Formula; System; Method; Remark; Change in adsorption energy from the clean surface (positive if weaker) [eV]
F-precovered Rh(111) (9.9 F per nm²) with adsorbed HF; 1.01 nm² cell; rev-vdW-DF2; "this method missed its lab check on clean surfaces; an adsorbed state may be short-lived; it binds differently on the clean surface"; -0.55
adsorbed MoO2Br2 on Mo(321) with preadsorbed NH at 12.6 per nm²; 1.11 nm² cell; r²SCAN+rVV10//rev-vdW-DF2; "the same calculation in rev-vdW-DF2 missed its lab check on clean surfaces; it may split as it lands; a ligand has nearly left the adsorbed molecule; an adsorbed state may be short-lived"; 3.00
(CH3)3CNH2 adsorbed on Ru(0001) precovered with 1.3 dmpd per nm²; 1.59 nm² cell, dmpd: 2,4-dimethylpentadienyl; RPBE//rev-vdW-DF2; "the same calculation in rev-vdW-DF2 missed its lab check on clean surfaces; the clean surface's cell may differ in width"; 0.26